At the LAK on r2SCAN geometries level, an In atom (neighbours O at 2.09, 2.09, 2.11, 2.15 and 2.29 Å; nearest metal Zn at 3.10 Å; 4.93 Å from the defect) at an O vacancy holding one H (charge 0; as H on metal; the missing O was bonded to 3 In; nearest metals In at 2.0 Å, In at 2.2 Å, In at 2.3 Å, Zn at 3.1 Å and In at 3.1 Å) in amorphous InGaZnO₄ (remark: not checked against measurements; a learned potential made the glass; the structure isn't a minimum in HSE06; it may ionize in a larger cell; the isotropic part lacks core polarization; this form is never the stable one in HSE06) shows an isotropic ¹¹⁵In hyperfine coupling of 75.0 MHz, a principal ¹¹⁵In hyperfine value (smallest in size) of 74.0 MHz, a principal ¹¹⁵In hyperfine value (middle in size) of 75.0 MHz and a principal ¹¹⁵In hyperfine value (largest in size) of 77.0 MHz.